First-principles data

MnCu2S3 (space group Fdd2)
functional: r²SCAN
C11: 108 GPa
C12: 53.4 GPa
C13: 69.9 GPa
C22: 106 GPa
C23: 69.3 GPa
C33: 92.0 GPa

Al2Pd3Ba (space group P6/mmm)
functional: r²SCAN
400–700 nm absorption cross section per volume of a sphere in water in the small-particle limit: 31 μm²/μm³
700–1350 nm absorption cross section per volume of a sphere in water in the small-particle limit: 4.5 μm²/μm³

AlMn6YGe5 (space group P-6m2)
functional: r²SCAN
V/N: 15 Å³/atom

Rh2VNb (space group P4/mmm)
functional: r²SCAN
V/N: 15 Å³/atom

Nb2ZnBa3O9 (space group P-3m1)
functional: r²SCAN
shear modulus: 71.8 GPa
Young's modulus (Y): 185 GPa
Poisson's ratio: 0.29
crystal density: 6.50 g/cc
B: 148 GPa
A_U: 0.57
expt.: density = 6.511 g/cm³ (1:2 ordered hexagonal perovskite, theoretical density from lattice parameters)

Mn3P (space group Cmcm)
functional: r²SCAN
remark: metallic, and in good metals electrons carry most of the heat
Pugh ratio (K/G): 1.17
P-wave velocity V_P: 5.90 km/s
v_t: 3.73 km/s
average sound velocity: 4.11 km/s
θ_D: 521 K
minimum lattice thermal conductivity: 1.4 W m-1 K-1

VCa2K3F9 (space group P-3m1)
functional: r2SCAN+U shifted to the HSE06 gap
refractive index n (λ → ∞): 1.44
ε_∞: 2.08
589 nm refractive index: 1.45
optical anisotropy Δn in the long-wavelength limit: 0.001
589 nm birefringence: 0.001
Abbe no.: 80

KBaLaBr6 (space group P-31c)
functional: r2SCAN+rVV10
average Bader charge of K: 0.84 e
average Bader charge of Ba: 1.60 e
average Bader charge of La: 2.03 e
average Bader charge of Br: -0.75 e

NiLaGe2 (space group Cmcm)
functional: r²SCAN
R at λ = 450 nm: 42 %
R at λ = 550 nm: 47 %
R at λ = 633 nm: 47 %
R at λ = 650 nm: 47 %

Zn3Pd2Ce (space group P6/mmm)
functional: r²SCAN
electronic density of states at the Fermi level N(E_F): 0.70 per eV per atom

Ac(NO3)2Br (space group C2/c)
functional: r²SCAN
average Bader charge of Ac: 2.41 e
average Bader charge of N: 0.92 e
average Bader charge of Br: -0.71 e
average Bader charge of O: -0.59 e

HgCs2B9Se9 (space group P-1)
functional: r²SCAN
hydrostatic pressure coefficient of the energy gap: 9.4 meV/GPa
calculated band gap volume deformation potential: -0.09 eV
calculated derivative of the smallest direct gap with respect to ln V: -0.23 eV
B: 9.5 GPa